compound; case; method; remark; computed mean energy of the lowest majority-spin Mo d level in the gap (above the valence band edge) [eV]; computed bottom of the lowest majority-spin Mo d level in the gap (above the valence band edge) [eV]; computed top of the lowest majority-spin Mo d level in the gap (above the valence band edge) [eV]; filling of the lowest majority-spin Mo d level in the gap [%]; share on Mo of the lowest majority-spin Mo d level in the gap [%]
β-Ga2O3:Mo (C2/m, [Mo] = 9.5×10²⁰ cm⁻³, on 2.5% of Ga sites); periodic array of neutral dopants, site beside 6 O, at the undoped r2SCAN lattice, no spin-orbit coupling; TASK on r²SCAN geometries; not checked against measurements; 2.48; 2.47; 2.49; 100; 82
beta-Ga2O3 (C2/m) containing 1.6×10²¹ molybdenum atoms per cubic centimeter in place of 4.17% of its gallium atoms; periodic array of neutral dopants, site beside 6 O, at the undoped r2SCAN lattice, no spin-orbit coupling; DFT-r2SCAN; not checked against measurements; 2.33; 2.29; 2.36; 100; 82